Computed values

N solute atom at a CSL interface of Mo(110) and Ru(0001), one impurity atom per 1.05 nm², near-coincidence match of 15:16 surface cells, in-plane rotation 24.7°, misfit accommodated by straining the ruthenium 3% and 0.9%
functional: DFT-PBEsol
remark: the same calculation in r2SCAN missed its lab check; an idealized interface, with no sites tried inside the Ru
solute-induced change in the work of separation per solute atom in the Rice-Wang model, solute on the Ru side after fracture (negative = embrittling): -1.13 eV